CeNiO₃ (space group R3̄c); DFT-PBEsol (remark: not the ground state; doubtful); E_form -2.30 eV atom⁻¹
CdIn₂PbAs₄ (space group I4̄2m); DFT-PBEsol; E_form -0.06 eV atom⁻¹
Ba3LaO4 (space group I4/mmm); DFT-HSE06 (remark: doubtful: it includes the strain energy of another functional's geometry); E_form -2.60 eV atom⁻¹
CsSrSb₂As₂ (space group Pm); DFT-PBEsol; E_form -0.52 eV atom⁻¹
ZrPbO₄ (space group I4₁md); DFT-r2SCAN; E_form -2.29 eV atom⁻¹
Hf₂ZrSe₆ (space group Cm); DFT-r2SCAN; E_form -1.48 eV atom⁻¹
NbP₂ (niobium diphosphide) (space group C2/m); DFT (LDA) (remark: doubtful: it includes the strain energy of another functional's geometry); E_form -0.78 eV atom⁻¹
Rb₄Li₄TeSe₃ (space group I4mm); PET-OMat-S (machine-learned potential); E_form -1.15 eV atom⁻¹
Ba₂LuAsO₆ (space group Fm3̄m); MACE-MPA-0 (machine-learned potential); E_form -2.76 eV atom⁻¹
Ca₂Rh₃Li (space group R3̄m); DFT-HSE06; E_form -0.42 eV atom⁻¹
TiHfNbC₃ (space group Imm2); PET-OMAD-S (machine-learned potential); E_form -0.88 eV atom⁻¹
Mg₂Y₃Li (space group P4/mmm); optB86b-vdW (remark: doubtful: it includes the strain energy of another functional's geometry); E_form -0.02 eV atom⁻¹
Ti₂LiSb₃ (space group P4̄m2); DFT-HSE06 (remark: doubtful: it includes the strain energy of another functional's geometry); E_form -0.44 eV atom⁻¹
Ga₃BP₄ (space group Pmm2); DFT-PBEsol; E_form -0.30 eV atom⁻¹
Al₃GaTeSe₂S (space group Pm); MS2 (remark: doubtful: it includes the strain energy of another functional's geometry); E_form -0.72 eV atom⁻¹
V4AuSnC2 (space group P-6m2); rVV10; E_form -0.31 eV atom⁻¹
NaLiZnS₂ (space group P3m1); RPA@r²SCAN; E_form -1.36 eV atom⁻¹
Ti5Ta (space group P-62m); DFT-HSE06; E_form 0.06 eV atom⁻¹
ZrRuNiZn (space group F-43m); BEEF-vdW; E_form -0.38 eV atom⁻¹
Pb₂Zn₂Se₃Te (space group C2); DFT-r2SCAN; E_form -0.55 eV atom⁻¹
ordered GaP₀.₆Sb₀.₄ (space group R3m); DFT-PBEsol; E_form -0.21 eV atom⁻¹
YScLu₄Ta₂O₁₄ (space group C2/m); DFT-HSE06; E_form -3.48 eV atom⁻¹
NbPt₂Al (space group P4/mmm); AM05; E_form -0.83 eV atom⁻¹
TiCu₂Al (space group Fm3̄m); RPA@r²SCAN (remark: doubtful: it includes the strain energy of another functional's geometry); E_form -0.31 eV atom⁻¹
Ga2Si2O7 (space group C2/m); rev-vdW-DF2; E_form -2.48 eV atom⁻¹
NbRhCu₄ (space group F4̄3m); DFT (LDA); E_form -0.13 eV atom⁻¹
Li2CaZnSb2 (space group P-4m2); DFT-r2SCAN; E_form -0.64 eV atom⁻¹
CuPS (space group Pnma); DFT-HSE06 (remark: doubtful: it includes the strain energy of another functional's geometry); E_form -0.30 eV atom⁻¹
2H-barium nickelate; DFT-r2SCAN; E_form -1.96 eV atom⁻¹
Zn4SSe2Te (space group P4/mmm); DFT-HSE06 (remark: doubtful: it includes the strain energy of another functional's geometry); E_form -0.47 eV atom⁻¹
SrInBi (space group P3m1); WC; E_form -0.57 eV atom⁻¹
CoNiAg₄ (space group P4/mmm); DFT (LDA) (remark: doubtful: it includes the strain energy of another functional's geometry); E_form 0.33 eV atom⁻¹